Simulation summary

formula  system  method  remark  EB(Zn 2p) − ⟨EB(Zn 2p, defect-free film)⟩ [eV]
amorphous In-Zn oxide (In:Zn = 1:3)  Zn atom (neighbours O at 1.94, 1.98, 1.99 and 2.08 Å; nearest metal Zn at 2.69 Å), defect-free, quenched sample 4  LAK ΔSCF on r²SCAN geometries  not checked against measurements; a learned potential made the glass  -0.15